First-principles data

crystal, space group, system, experiment, method, result
CrB-type tantalum monoboride, -, -, -, DFT (r2SCAN), width of the hyperbolic range of photon energy 0.00 eV; chroma C* 8; lightness L* 78; redness a* -1; yellowness b* 8; least plasma energy over polarisations 4.42 eV
Cr2SeCl2, "P-3m1, #164", -, -, r2SCAN+rVV10, largest atomic moment 3.51 μB; magnetisation 0.00 T; size of the spin polarisation at Fermi level 0.0 %; lead of parallel spins over the best other order -6 meV per magnetic atom
PrOs2B2, "Fddd, #70", -, -, DFT-PBEsol, rise of pressure for each kelvin at fixed volume and 300 K by PBEsol 2.66 MPa/K; absolute value of the mean linear thermal expansion at 300 K by PBEsol 4.4 10⁻⁶/K
cubic BaCl2, Fm-3m, -, BaCl2 (Pnma): static permittivity 9.81 (298 K), DFT (r2SCAN), static permittivity 7.1
ReTe2 (rhenium ditelluride), "F-43m, #216", -, "ReTe2 (orthorhombic, Pbca): density 9.712 g/cm³ (X-ray density)", r2SCAN+rVV10, density 9.90 g/cm³; energy above competing phases 138 meV/atom; cohesive energy 4.36 eV/atom
SrYS2, P63/mmc, -, -, DFT (r2SCAN), least plasma energy over polarisations 2.32 eV; share of sunlight that a flat surface absorbs 71 %; plasmonic quality −ε1/ε2 at 633 nm 0.00; reflectance at 633 nm 42 %; transmittance of daylight through a film 10 nm thick 59 %; contrast of the reflectance between polarisations at 633 nm 1 points
KMgSb, "P4/nmm, #129", -, -, "r2SCAN, of the electrons alone", refractive index 2.562; birefringence 0.342
Sr2MgO2Cl2, "I4/mmm, #139", carriers: both, -, "PBEsol, with HSE06's band energies", "electron mobility from full matrix elements, along the best axis 43 cm²/(V s); electron mobility in the basal plane, where the crystal is tetragonal, trigonal or hexagonal 43 cm²/(V s); electron mobility along c, where the crystal is tetragonal, trigonal or hexagonal 30 cm²/(V s); weighted electron mobility, the mobility times the density-of-states mass to the power 3/2 14 cm²/(V s); momentum relaxation time of electrons 11 fs; acoustic phonons' share of the electrons' resistance, to the nearest 5% 0.0 %"
Be2BrF3, "Ama2, #40", -, -, DFT (r2SCAN), calculated band gap 5.99 eV
RhIrS3, R-3, temperature: 300, -, DFT (r2SCAN), "lattice thermal conductivity in its best direction at 300 K by the Boltzmann equation in r2SCAN 22.67 W/(m K); lattice thermal conductivity in its worst direction at 300 K by the Boltzmann equation in r2SCAN 22.52 W/(m K); ratio of the best direction's lattice thermal conductivity to the worst's at 300 K by the Boltzmann equation in r2SCAN 1.01; mean lattice thermal conductivity with one isotope of each element at 300 K by the Boltzmann equation in r2SCAN 22.84 W/(m K); mean width of the phonons, as a share of their frequency, at 300 K by the Boltzmann equation in r2SCAN 0.4 %; share of the lattice thermal conductivity that is tunnelling between modes at 300 K by the Boltzmann equation in r2SCAN 0.0 %"
ZrNi2Si2, I4/mmm, -, -, DFT (r2SCAN), shear modulus 89.6 GPa; Young's modulus 231 GPa
BiF3 (bismuth fluoride), "P63/mmc, #194", temperature: 300, -, "PET-OMAD, anharmonic (SCPH), static frequency at 300 K (on a structure that the potential relaxed and DFT didn't)", static frequency of the lowest optical mode at Γ at 300 K by SCPH in a learned potential 27 cm⁻¹
CaCo2O4, P21/m, -, -, r2SCAN+U, density 4.93 g/cm³; energy above competing phases -38 meV/atom
LaSbO4 (lanthanum orthoantimonate), "Cmc21, #36", -, -, hybrid DFT (HSE06), calculated least direct gap 4.37 eV; density 6.62 g/cm³; energy above competing phases 29 meV/atom
Ba2BiBrCl6, "Immm, #71", -, -, "r2SCAN, of the electrons alone", birefringence 0.081; refractive index 2.038
CdIn4Br6, "R32, #155", -, -, r2SCAN+rVV10, energy of formation -0.72 eV per atom
CaSiF6, R-3, -, -, "r2SCAN, of the electrons alone, at long wavelengths", birefringence 0.007; refractive index 1.400
CaBrCl (calcium bromide chloride), "Pbca, #61", -, -, G0W0 with spin-orbit coupling, calculated band gap 7.71 eV
TcF7 (technetium heptafluoride), "Aea2, #41", -, -, r2SCAN+rVV10, calculated least direct gap 1.97 eV
SrRh2O4, P21/m, temperature: 300, -, "Boltzmann equation in PET-MAD, on a structure that the potential relaxed and DFT didn't", share of the lattice thermal conductivity that is tunnelling between modes at 300 K by the Boltzmann equation in a learned potential 2 %; share of the heat-carrying phonons' scattering that is by four-phonon collisions at 300 K by the Boltzmann equation in a learned potential 4 %; free path beyond which half of the heat is carried at 300 K by the Boltzmann equation in a learned potential 34.4 nm
Nd3Gd(BO3)4, "P1, #1", -, -, DFT (r2SCAN), density 5.65 g/cm³; energy above competing phases 8 meV/atom
Cu2MgHfSe4, "Pm, #6", -, -, DFT (r2SCAN), density 6.41 g/cm³; energy above competing phases 63 meV/atom; cohesive energy 4.19 eV/atom
BeSnO3, "R-3c, #167", -, -, "a calculation of effective masses (r2SCAN on HSE06's structure, without spin-orbit coupling)", "hole mass in the lightest direction 2.72 mₑ; hole mass in the heaviest direction 7.11 mₑ; holes' distance to the next band at their edge 0.18 eV; electrons' least distance to the next band, among the states near their edge 4.77 eV; holes' least distance to the next band, among the states near their edge 0.00 eV"
CaTeO3 (calcium tellurite), "Pnma, #62", -, -, hybrid DFT (HSE06), calculated least direct gap 4.80 eV; density 4.71 g/cm³